DFT results

* bare Rh(111), gain peak (mostly the C-O stretch of CO bonded to Ni and Rh) in the infrared difference spectrum (after less before, reacting groups only, field normal to the surface, 20 cm-1 line width) of the step Ni(CO)4 → Ni(CO)3* + CO*, 1.0 nm² cell: r2SCAN+rVV10 (remark: not checked against measurements; the product may have lower forms) infrared intensity gained (per cell, as that of one line of the same height) 92 km/mol
* InGaZnO4 (P2/m), gallium-on-zinc antisite defect adjacent to a vacancy on the indium sublattice (GaZn–VIn), ordered cation arrangement, at the In site with 6 O nearest neighbours, mean distance 2.19 Å, net magnetization 2 μB in charge state +2 and 1 μB in charge state +1: DD-r2SCAN (remark: the same atoms are lower as another defect; such barriers missed their lab check, and real ones can be far lower) Marcus capture barrier (electron capture at charge +2) 0.51 eV, Marcus capture barrier (hole capture at charge +1) 0.00 eV
* amorphous oxide with a metal composition of In:Ga:Zn = 1:2:1, O atom (bonded to 1 In, 1 Ga and 1 Zn at 1.85 to 2.21 Å), pristine structure from quench run 7: LAK on r2SCAN geometries (remark: such values missed their lab check; a learned potential made the glass) quadrupole coupling C_Q of ¹⁷O 4.82 MHz
* amorphous Ga-Zn oxide (Ga:Zn = 1:5), O atom (bonded to 4 Zn; 3.17 Å from the defect) at an O vacancy holding one H (charge -1; as H on metal; the missing O was bonded to 1 Ga and 3 Zn; nearest metals Ga at 1.6 Å, Zn at 1.7 Å, Zn at 2.1 Å, Zn at 2.2 Å and Zn at 3.0 Å): LAK on r2SCAN geometries (remark: such values missed their lab check; a learned potential made the glass; it may ionize in a larger cell; metals trap two of the electrons, and in HSE06 such forms are almost never as stable as charge +1) quadrupole coupling C_Q of ¹⁷O -1.88 MHz